Crystal & Symmetry & Functional & Shortest distance from Cs to its first shell of neighbours [Å] & Longest distance from Cs to its first shell of neighbours [Å] \\
\hline
Cs4 Pb1 Se6 Sn1 & Cm, no. 8 & GGA-PBE & 3.629 & 4.498 \\